{"formula": "C dangling bond (three Si back bonds) near the interface of SiO₂ with the polar faces of 4H-SiC", "case": "0.8 Å into the 4H-SiC from interface 2, the C face, (000-1), of 4H-SiC against SiO2, total charge -1, reaction: C-H → bare C + H in a nearby bond", "xc": "r2SCAN meta-GGA", "remark": "one path at one site in one model; the bonds that change differ from those named; the products have a lower arrangement; the same calculation in HSE06 missed its lab check", "energy of the final state relative to the neutral passivated site alone and an electron at the conduction edge of 4H-SiC [eV]": 3.73}